With PBE, we obtain for ordered Al0.25In0.75P0.5As0.5 in P1 a volume per atom of 26.3 Å3/atom.